sulphohalite (Na6(SO4)2ClF) was studied in r2SCAN, where its ρ_calc equals 2.53 g/cm³, its decomposition energy (negative if stable) equals -8 meV per atom and its atomization energy per atom equals 4.17 eV per atom. When it is measured, the density is 2.505 g/cm³ (sulphohalite).

Co6RhPt (P-6m2) was studied in r2SCAN, where its ρ_calc equals 11.45 g/cm³, its atomization energy per atom equals 4.98 eV per atom and its total DOS at the Fermi energy equals 0.809 per eV per atom.

rutile nickel(II) fluoride was studied in r2SCAN, where its ρ_calc equals 4.84 g/cm³, its decomposition energy (negative if stable) equals -521 meV per atom and its atomization energy per atom equals 4.39 eV per atom. When it is measured, the density is 4.72 g/cm³ (pycnometry in benzene) and the cohesive energy is 4.26 eV per atom (heats of formation).

rhombohedral Co5O8 (R-3m) was studied in r2SCAN+U, where its ρ_calc equals 5.44 g/cm³ and its decomposition energy (negative if stable) equals 156 meV per atom.

orthorhombic Cs2V2HF5 (Ama2) was studied in r2SCAN+U, where its ρ_calc equals 4.66 g/cm³ and its decomposition energy (negative if stable) equals 12 meV per atom.

orthorhombic Pb2FeSbO6 (Amm2) was studied in r2SCAN+U, where its ρ_calc equals 8.76 g/cm³ and its decomposition energy (negative if stable) equals 85 meV per atom.

Within r2SCAN, monoclinic KCaMoS3 (C2/m) is found to have a ρ_calc of 2.76 g/cm³ and an atomization energy per atom of 4.32 eV per atom.

cesium hexaiodostannate double perovskite was studied in r2SCAN, where its ρ_calc equals 4.59 g/cm³, its decomposition energy (negative if stable) equals -43 meV per atom and its atomization energy per atom equals 2.43 eV per atom.

Within PBE, tetragonal RbMnO2 (I-42d) is found to have a ρ_calc of 4.21 g/cm³ and an atomization energy per atom of 4.30 eV per atom.

MgZrOsSn (F-43m) was studied in r2SCAN, where its ρ_calc equals 9.87 g/cm³, its decomposition energy (negative if stable) equals 115 meV per atom and its atomization energy per atom equals 5.00 eV per atom.

orthorhombic CaAu2 (Fddd) (spin-paired calculation) was studied in r2SCAN, where its ρ_calc equals 11.19 g/cm³, its atomization energy per atom equals 3.63 eV per atom and its total DOS at the Fermi energy equals 0.27 per eV per atom.

Within r2SCAN+rVV10, orthorhombic LaLuS3 (Cmcm) is found to have a ρ_calc of 5.83 g/cm³, a decomposition energy (negative if stable) of -18 meV per atom and an atomization energy per atom of 6.08 eV per atom.

Within r2SCAN, Ag5SbS4 (Cmc21) is found to have a ρ_calc of 6.17 g/cm³, a decomposition energy (negative if stable) of 8 meV per atom and an atomization energy per atom of 3.05 eV per atom. Experiment gives it a density of 6.25 g/cm³ (stephanite, specific gravity of mineral).

rhombohedral silicon carbide (SiC) (R-3m) was studied in PBE, where its ρ_calc equals 3.00 g/cm³, its decomposition energy (negative if stable) equals 334 meV per atom and its atomization energy per atom equals 6.08 eV per atom. Measurements on SiC (4H, P63mc) find a density of 3.22 g/cm³ (298 K, from lattice parameters). Measurements on SiC (phase not stated) find a cohesive energy of 294.9 kcal/mol.

Within r2SCAN+rVV10, orthorhombic strontium bromide (SrBr2) (Pnma) is found to have a ρ_calc of 3.68 g/cm³ and an atomization energy per atom of 4.00 eV per atom. As measured, SrBr2 (P4/n) has a density of 4216 kg/m³, or 4.216 g/cm³ (297 K) and a cohesive energy of 263.6 kcal/mol, or 3.81 eV per atom.

Within r2SCAN+rVV10, rhombohedral bismuth orthoborate (BiBO3) (R-3c) is found to have a ρ_calc of 6.88 g/cm³ and an atomization energy per atom of 5.46 eV per atom.

MnNbS3 (R32) was studied in r2SCAN+rVV10, where its ρ_calc equals 4.32 g/cm³, its decomposition energy (negative if stable) equals 131 meV per atom and its atomization energy per atom equals 4.96 eV per atom.

Within r2SCAN, tetragonal MnRhPd (I4mm) is found to have a ρ_calc of 10.32 g/cm³, a decomposition energy (negative if stable) of 90 meV per atom, an atomization energy per atom of 4.54 eV per atom and a total DOS at the Fermi energy of 1.00 per eV per atom.

Within r2SCAN, trigonal HfCu2P2 (P-3m1) is found to have a ρ_calc of 8.03 g/cm³, a decomposition energy (negative if stable) of -78 meV per atom, an atomization energy per atom of 4.90 eV per atom and a total DOS at the Fermi energy of 0.102 per eV per atom.

Within r2SCAN, TiSn2O4 (P21/c) is found to have a ρ_calc of 5.24 g/cm³, a decomposition energy (negative if stable) of 43 meV per atom and an atomization energy per atom of 5.41 eV per atom.

orthorhombic ScTiSi2 (Amm2) was studied in r2SCAN, where its ρ_calc equals 3.78 g/cm³, its decomposition energy (negative if stable) equals 53 meV per atom, its atomization energy per atom equals 5.29 eV per atom and its total DOS at the Fermi energy equals 0.43 per eV per atom.

rhombohedral Pb3CdCl8 (R-3m) was studied in vdW-DF3-opt2, where its ρ_calc equals 4.87 g/cm³ and its decomposition energy (negative if stable) equals 84 meV per atom.

Within r2SCAN, rhombohedral potassium hexafluoroantimonate (KSbF6) (R-3m) is found to have a ρ_calc of 3.69 g/cm³ and a decomposition energy (negative if stable) of 5 meV per atom. When KSbF6 (cubic, Ia-3) is measured, the density is 3.457 g/cm³.

Within r2SCAN, orthorhombic Li5NCl2 (Immm) is found to have a ρ_calc of 1.62 g/cm³, a decomposition energy (negative if stable) of 6 meV per atom and an atomization energy per atom of 3.18 eV per atom.

tetragonal V4Ni5Sb5 (I-4) was studied in r2SCAN, where its ρ_calc equals 7.42 g/cm³, its decomposition energy (negative if stable) equals 16 meV per atom, its atomization energy per atom equals 4.15 eV per atom and its total DOS at the Fermi energy equals 0.62 per eV per atom.

Within r2SCAN, monoclinic RbNiGeO4 (P21/m) is found to have a ρ_calc of 4.89 g/cm³ and an atomization energy per atom of 4.57 eV per atom.

Within r2SCAN, orthorhombic MnV4N5 (Cmcm) is found to have a ρ_calc of 6.34 g/cm³ and a total DOS at the Fermi energy of 0.122 per eV per atom.

rhombohedral thallium indium disulfide (TlInS2) (R-3m) was studied in r2SCAN, where its ρ_calc equals 6.56 g/cm³, its decomposition energy (negative if stable) equals -18 meV per atom and its atomization energy per atom equals 3.30 eV per atom.

Within r2SCAN, monoclinic Zr5S9F2 (C2/m) is found to have a ρ_calc of 3.28 g/cm³, a decomposition energy (negative if stable) of 89 meV per atom and an atomization energy per atom of 5.61 eV per atom.

orthorhombic arsenic pentachloride (AsCl5) (Pmmn) was studied in r2SCAN+D4, where its ρ_calc equals 2.44 g/cm³ and its decomposition energy (negative if stable) equals 55 meV per atom.

Within r2SCAN, trigonal Hf2Al3C4 (P3m1) is found to have a ρ_calc of 7.61 g/cm³, a decomposition energy (negative if stable) of 35 meV per atom, an atomization energy per atom of 6.58 eV per atom and a total DOS at the Fermi energy of 0.10 per eV per atom.

Within r2SCAN+rVV10, CsRbNb2O6 (Amm2) is found to have a ρ_calc of 5.75 g/cm³, a decomposition energy (negative if stable) of 73 meV per atom and an atomization energy per atom of 5.92 eV per atom.